First-principles data

HSE06 predicts that the Zn_Al–C_Al complex in sapphire (Al₂O₃) (charge +2, spin 1, about C1 symmetry, nucleus: O with 4 Al at 1.88 to 2.05 Å, 4.48 Å from the atom with the most spin) has a smallest-magnitude principal value of the ¹⁷O hyperfine tensor of 1.72 MHz, an intermediate-magnitude principal value of the ¹⁷O hyperfine tensor of 1.91 MHz, a largest-magnitude principal value of the ¹⁷O hyperfine tensor of -44.1 MHz and a core-polarization contribution to the ¹⁷O isotropic hyperfine coupling constant of 12.8 MHz.
HSE06 predicts that the Oᵢ–Ga_In complex in bixbyite In₂O₃ (charge +1, spin 1/2, on the In site with 6 O at a mean 2.19 Å, about C1 symmetry, nucleus: O with 1 Ga at 1.96 Å and 3 In at 2.18 to 2.29 Å, 2.57 Å from the atom with the most spin) has a smallest-magnitude principal value of the ¹⁷O hyperfine tensor of -0.68 MHz, an intermediate-magnitude principal value of the ¹⁷O hyperfine tensor of -0.79 MHz, a largest-magnitude principal value of the ¹⁷O hyperfine tensor of -14.6 MHz and a core-polarization contribution to the ¹⁷O isotropic hyperfine coupling constant of 3.67 MHz.
HSE06 gives the Mg_Zr–F_O complex in monoclinic ZrO₂ (charge 0, spin 1/2, on the O site with 3 Zr at a mean 2.09 Å, about C1 symmetry, nucleus: O with 2 Zr at 2.01 to 2.02 Å and 1 Mg at 2.15 Å, 2.73 Å from the atom with the most spin) (remark: this charge is never the stable one) a smallest-magnitude principal value of the ¹⁷O hyperfine tensor of 0.04 MHz, an intermediate-magnitude principal value of the ¹⁷O hyperfine tensor of 0.18 MHz, a largest-magnitude principal value of the ¹⁷O hyperfine tensor of -16.5 MHz and a core-polarization contribution to the ¹⁷O isotropic hyperfine coupling constant of 4.45 MHz.
HSE06 gives the Hᵢ–Y_Hf complex in ferroelectric orthorhombic HfO₂ (charge -1, spin 1/2, about C1 symmetry, nucleus: O with 2 Hf at 2.01 to 2.04 Å and 1 Y at 2.29 Å, 2.37 Å from the atom with the most spin) (remark: this charge is never the stable one; the electron may be partly the host's own) a smallest-magnitude principal value of the ¹⁷O hyperfine tensor of -7.69 MHz, an intermediate-magnitude principal value of the ¹⁷O hyperfine tensor of -7.85 MHz, a largest-magnitude principal value of the ¹⁷O hyperfine tensor of -27.4 MHz and a core-polarization contribution to the ¹⁷O isotropic hyperfine coupling constant of 5.04 MHz.
HSE06 gives the point defect Cu_Y in cubic Y₂O₃ in Ia3̄, no. 206 (charge +2, spin 1, on the Y site with 6 O at a mean 2.28 Å, about C1 symmetry, nucleus: O with 3 Y at 2.30 to 2.36 Å, with the most spin, mean of 2 alike) (remark: a lower, rearranged state exists) a smallest-magnitude principal value of the ¹⁷O hyperfine tensor of 40.5 MHz, an intermediate-magnitude principal value of the ¹⁷O hyperfine tensor of 42.0 MHz, a largest-magnitude principal value of the ¹⁷O hyperfine tensor of -148 MHz and a core-polarization contribution to the ¹⁷O isotropic hyperfine coupling constant of 53.8 MHz.
HSE06 predicts that the point defect Tc_Si in low quartz (SiO₂) (charge +1, spin 1, about C2 symmetry, nucleus: O with 2 Si at 1.60 to 1.62 Å, 4.1 Å from the atom with the most spin, mean of 2 alike) has a smallest-magnitude principal value of the ¹⁷O hyperfine tensor of -0.44 MHz, an intermediate-magnitude principal value of the ¹⁷O hyperfine tensor of -0.55 MHz, a largest-magnitude principal value of the ¹⁷O hyperfine tensor of -1.46 MHz and a core-polarization contribution to the ¹⁷O isotropic hyperfine coupling constant of 0.12 MHz.
HSE06 gives Sn on Ga's site next to interstitial O in β-Ga2O3 in C2/m (charge 0, spin 1/2, on the Ga site with 6 O at a mean 2.00 Å, about C1 symmetry, nucleus: O with 3 Ga at 1.84 to 1.93 Å, 2.15 Å from the atom with the most spin) (remark: this charge is never the stable one) a smallest-magnitude principal value of the ¹⁷O hyperfine tensor of -26.9 MHz, an intermediate-magnitude principal value of the ¹⁷O hyperfine tensor of -27.7 MHz, a largest-magnitude principal value of the ¹⁷O hyperfine tensor of -116 MHz and a core-polarization contribution to the ¹⁷O isotropic hyperfine coupling constant of 24.6 MHz.
HSE06 gives the Hᵢ–F_O complex in zircon-type HfSiO₄ (charge +1, spin 1/2, about C1 symmetry, nucleus: O with 1 Si at 1.60 Å and 2 Hf at 2.20 to 2.24 Å, 2.61 Å from the atom with the most spin) (remark: this charge is never the stable one) a smallest-magnitude principal value of the ¹⁷O hyperfine tensor of -4.15 MHz, an intermediate-magnitude principal value of the ¹⁷O hyperfine tensor of -4.23 MHz, a largest-magnitude principal value of the ¹⁷O hyperfine tensor of -15.6 MHz and a core-polarization contribution to the ¹⁷O isotropic hyperfine coupling constant of 2.74 MHz.
HSE06 gives B on Mg's site next to Sc on Mg's site in MgO in Fm-3m (charge -1, spin 1/2, about Cs symmetry, nucleus: O with 5 Mg at 1.98 to 2.06 Å, 3.23 Å from the atom with the most spin) a smallest-magnitude principal value of the ¹⁷O hyperfine tensor of -11.0 MHz, an intermediate-magnitude principal value of the ¹⁷O hyperfine tensor of -11.0 MHz, a largest-magnitude principal value of the ¹⁷O hyperfine tensor of -17.2 MHz and a core-polarization contribution to the ¹⁷O isotropic hyperfine coupling constant of 1.33 MHz.
HSE06 predicts that the N_O–Mg_Hf complex in Hf1 O4 Zr1 in Pc, no. 7 (polar orthorhombic phase, Hf and Zr in alternate (001) planes, charge +2, spin 1/2, on the O site with 2 Hf and 1 Zr at a mean 2.11 Å, about C1 symmetry, nucleus: O with 1 N at 1.36 Å, 2 Zr at 2.25 to 2.40 Å and 1 Mg at 2.33 Å, 1.36 Å from the atom with the most spin) has a smallest-magnitude principal value of the ¹⁷O hyperfine tensor of 5.38 MHz, an intermediate-magnitude principal value of the ¹⁷O hyperfine tensor of 7.57 MHz, a largest-magnitude principal value of the ¹⁷O hyperfine tensor of -66.2 MHz and a core-polarization contribution to the ¹⁷O isotropic hyperfine coupling constant of 17.6 MHz.
HSE06 predicts that Co on La's site in hexagonal La2O3 in P-3m1 (charge +3, spin 5/2, about Cs symmetry, nucleus: O with 1 Co at 1.83 Å and 3 La at 2.40 to 2.44 Å, 1.83 Å from the atom with the most spin) (remark: a lower, rearranged state exists) has a smallest-magnitude principal value of the ¹⁷O hyperfine tensor of -8.64 MHz, an intermediate-magnitude principal value of the ¹⁷O hyperfine tensor of -8.70 MHz, a largest-magnitude principal value of the ¹⁷O hyperfine tensor of -23.8 MHz and a core-polarization contribution to the ¹⁷O isotropic hyperfine coupling constant of 9.95 MHz.